First-principles data

crystal & method & remark & energy of dissociation at 0 K [eV] \\
\hline
gas-phase dissociation BH2(NMe3)⁺ → BH2⁺ + NMe3 & ωB97M-V//ωB97X-D3(BJ) & not checked against measurements & 4.77 \\
SiH$_{2}$(CO)⁻(g) → SiH(CO)(g) + H⁻(g) & ωB97M-V//ωB97X-D3(BJ) & not checked against measurements & 2.71 \\
SeH(CF$_{3}$)⁻(g) → Se(CF$_{3}$)(g) + H⁻(g) & ωB97M-V//ωB97X-D3(BJ) & not checked against measurements & 2.67 \\
the gas-phase dissociation BF(OH)⁺ → B(OH)⁺ + F & ωB97M-V//ωB97X-D3(BJ) & not checked against measurements & 7.20 \\
gas-phase reaction Ni(CO)$_{3}$(PH$_{3}$)⁻ (weakly bound complex) → Ni(CO)$_{2}$(PH$_{3}$)⁻ + CO & ωB97M-V//ωB97X-D3(BJ) & not checked against measurements; the double hybrid and the other functionals disagree & 0.80 \\
reaction W(CF$_{3}$)Cl$_{5}$⁺(g) → W(CF$_{3}$)Cl$_{4}$⁺(g) + Cl(g) & ωB97M-V//ωB97X-D3(BJ) & not checked against measurements & 1.31 \\
gas-phase dissociation SiEt(OMe)2⁺ → SiEt(OMe)⁺ + OCH3 & ωB97M-V//ωB97X-D3(BJ) & not checked against measurements & 5.19 \\
gas-phase dissociation GaMe2F⁻ → GaMe2⁻ + F & ωB97M-V//ωB97X-D3(BJ) & not checked against measurements & 4.99 \\
gas-phase dissociation Ga(tBu)2⁻ → Ga(tBu) + tBu⁻ & ωB97M-V//ωB97X-D3(BJ) & not checked against measurements & 2.28 \\
the gas-phase dissociation Ir(EtCp)(CO)⁻ → Ir(EtCp)⁻ + CO & ωB97M-V//ωB97X-D3(BJ) & not checked against measurements & 3.24 \\
gas-phase dissociation MoCp2Me2⁻ → MoCpMe2⁻ + Cp & ωB97M-V//ωB97X-D3(BJ) & not checked against measurements; a ground state's spin is unsure & 2.92 \\
gas-phase dissociation Hf(NH2)2(NMe2)⁻ → Hf(NH2)2⁻ + NMe2 & ωB97M-V//ωB97X-D3(BJ) & not checked against measurements & 3.86 \\